## quartz (O2Si) (space group P3221), fluorine-tin pair (F_i–Sn_Si), charge -1, atom: Sn with 4 O at 1.95 to 1.99 Å and 1 F at 1.99 Å, part of the defect
PBEsol ΔSCF on r2SCAN geometries results
remark: such values missed their lab check, which had only other elements
core-level Sn 3d binding-energy shift (relative to Sn on Si's site at charge 0): -1.65 eV

## rutile O2Sn (space group P42/mnm), substitutional tungsten impurity at the tin site (W_Sn), charge +2, atom: Sn with 6 O at 2.03 to 2.18 Å, 3.2 Å from the defect
r2SCAN ΔSCF results
remark: such values missed their lab check, which had only other elements
core-level Sn 3d binding-energy shift (relative to the perfect crystal): 1.00 eV
initial-state part of the Sn 3d shift (relative to the perfect crystal): 1.07 eV
final-state (screening) part of the Sn 3d shift (relative to the perfect crystal): -0.07 eV

## amorphous SiO2 on rutile SnO2(101), Sn atom (bonded to 6 O at 2.04 to 2.09 Å; 6.5 Å into the rutile SnO2 from the interface) in a stack
PBEsol ΔSCF on HSE06 geometries results
remark: atoms' shifts narrowly missed their lab check; one small model of the interface
core-level Sn 3d binding-energy shift (relative to the mean line inside the rutile SnO2): -0.09 eV
initial-state part of the Sn 3d shift (relative to the mean line inside the rutile SnO2): -0.09 eV
final-state (screening) part of the Sn 3d shift (relative to the mean line inside the rutile SnO2): 0.00 eV

## α-SnO (space group P4/nmm), vacancy of O next to a vacancy of O, charge +2, atom: Sn with 2 O at 2.18 to 2.20 Å, 2.1 Å from the defect
HSE06 ΔSCF on r2SCAN geometries results
remark: such values missed their lab check, which had only other elements
core-level Sn 3d binding-energy shift (relative to the perfect crystal): -0.27 eV

## SnO(001) with an amorphous Al2O3 overlayer, Sn atom (bonded to 4 O at 2.17 to 2.25 Å; 6.5 Å into the SnO from the interface) in a stack
r2SCAN ΔSCF on HSE06+D3(BJ) geometries results
remark: atoms' shifts narrowly missed their lab check; one small model of the interface
core-level Sn 3d binding-energy shift (relative to the mean line inside the SnO): -0.02 eV